First-principles data

At the r2SCAN meta-GGA level, La11Pd4Zn9 (#65) shows an EFG V_zz (Pd) of 12.0 ×10²¹ V/m², a quadrupole asymmetry parameter for palladium of 0.21, a magnitude of C_Q(Pd) of 191 MHz and a position of the highest-frequency peak in the palladium NQR spectrum of 56.7 MHz.